First-principles data

Q: What does HSEsol give for YSc$_2$InN$_4$ (I$\bar{4}$m2, no. 119) (+1.5% equibiaxial strain in (001))?
A: The calculated E$_g$ is 1.79 eV.

Q: What does PBE give for AuScHg$_2$ (Fm$\bar{3}$m, no. 225)?
A: The V/N is 20.4 Å³ per atom.